Computed values

Q: What does HSE give for the (010) surface of Pt7Cu4 (P-1) (13.8 Å film)?
A: The DOS within ~0.2 eV of E_F is 0.601 states/eV per atom.

Task: estimate the GGA-PBEsol result for YIrPtSi2 (P4/nmm).
Answer: DOS within ~0.2 eV of E_F 0.331 states/eV per atom, modulus of rigidity (Hill average) 79.84 GPa, VRH-averaged elastic modulus E 209.5 GPa, single-crystal elastic constant C11 291.5 GPa, single-crystal elastic constant C12 126.9 GPa and single-crystal elastic constant C13 141.5 GPa

Q: What does r²SCAN give for the (100) facet of BaAg2Al2 (P4/nmm) (9.2 Å thick film)?
A: The DOS within ~0.2 eV of E_F is 0.623 states/eV per atom.

Q: What does GGA-PBEsol give for the (10-10) facet of MgIn2As2 (P63/mmc) (10.5 Å thick film) (remark: doubtful)?
A: The DOS within ~0.2 eV of E_F is 0.613 states/eV per atom.

Q: What does GGA-PBEsol give for MnFe2Ga (Immm) (remark: doubtful: it relaxed to a cell whose proportions differ from the given one's by over 8%)?
A: The DOS within ~0.2 eV of E_F is 1.001 states/eV per atom, the mean magnitude of the group velocity on the Fermi surface is 2.002 10⁵ m/s, the spin polarisation in the vicinity of the Fermi level is 24.51 % and the maximum site-projected spin moment is 2.025 μB.

Q: What does DFT-LDA give for ZrNbGa (I4/mmm)?
A: The DOS within ~0.2 eV of E_F is 0.847 states/eV per atom.

Q: What does r²SCAN give for the (10-10) surface of Ti3Mo3Al2 (R32) (4.1 Å film)?
A: The DOS within ~0.2 eV of E_F is 0.890 states/eV per atom.

Task: estimate the r²SCAN result for the (101) facet of CoPt5 (P4/mmm) (10.6 Å thick film).
Answer: DOS within ~0.2 eV of E_F 1.115 states/eV per atom, spin polarisation in the vicinity of the Fermi level -18.31 % and maximum site-projected spin moment 2.263 μB

Task: estimate the SG4 result for the (100) facet of TaNi2Al5 (I4/mmm) (9.8 Å thick film).
Answer: DOS within ~0.2 eV of E_F 0.363 states/eV per atom

Task: estimate the TASK result for V2MoTe6 (C2/m).
Answer: DOS within ~0.2 eV of E_F 0.301 states/eV per atom

Task: estimate the BEEF-vdW result for the (10-10) facet of Hf2Pd3In (P-3m1) (12.0 Å thick film).
Answer: DOS within ~0.2 eV of E_F 0.702 states/eV per atom

Task: estimate the HSE result for a (001) film of Au2Cu3 (about 15 Å thick, with Pd for the outermost Au).
Answer: DOS within ~0.2 eV of E_F 0.255 states/eV per atom

Task: estimate the r²SCAN+D3(BJ) result for WReS2Se2 (Cm).
Answer: DOS within ~0.2 eV of E_F 0.431 states/eV per atom

Task: estimate the r²SCAN result for a (101)-oriented film of CaCu4Zn4 (approximately 11 Å thick, indexed in the ordered unit cell, with Mn on the outermost Cu sites).
Answer: DOS within ~0.2 eV of E_F 0.445 states/eV per atom, spin polarisation in the vicinity of the Fermi level -6.84 % and maximum site-projected spin moment 4.343 μB

Q: What does rev-vdW-DF2 give for NbW3Mo (Fmm2)?
A: The DOS within ~0.2 eV of E_F is 0.449 states/eV per atom.

Task: estimate the HSE12s result for the (010) facet of V5Si (Cmmm) (18.3 Å thick film).
Answer: DOS within ~0.2 eV of E_F 0.597 states/eV per atom

Q: What does HSE give for Ba3Zn2Ge4 (C2/m)?
A: The DOS within ~0.2 eV of E_F is 0.176 states/eV per atom.

Q: What does GGA-PBEsol give for the (001) facet of Fe5Co6Al (Immm) (17.9 Å thick film)?
A: The DOS within ~0.2 eV of E_F is 0.651 states/eV per atom, the spin polarisation in the vicinity of the Fermi level is -42.63 % and the maximum site-projected spin moment is 2.886 μB.

Q: What does optB88-vdW give for the (001) facet of Sc2SbSe (Pnma) (6.7 Å thick film)?
A: The DOS within ~0.2 eV of E_F is 1.254 states/eV per atom.

Q: What does BLYP give for the (010) surface of NbPd2 (Immm) (7.8 Å film)?
A: The DOS within ~0.2 eV of E_F is 0.888 states/eV per atom.

Task: estimate the r²SCAN result for a (010) film of LiFePb2O6 (about 8 Å thick (on the ordered crystal's own axes)) (remark: not the ground state).
Answer: DOS within ~0.2 eV of E_F 0.152 states/eV per atom, spin polarisation in the vicinity of the Fermi level 10.65 % and maximum site-projected spin moment 3.331 μB

Q: What does DFT-LDA give for the (11-20) facet of Ni2AuSn2 (P3m1) (4.3 Å thick film)?
A: The DOS within ~0.2 eV of E_F is 0.777 states/eV per atom.

Q: What does HSE give for the (101) facet of YZr4Ru5 (P4/mmm) (9.6 Å thick film)?
A: The DOS within ~0.2 eV of E_F is 0.290 states/eV per atom.

Q: What does r²SCAN give for the (110) facet of YZr2Zn (P4mm) (4.6 Å thick film)?
A: The DOS within ~0.2 eV of E_F is 1.086 states/eV per atom.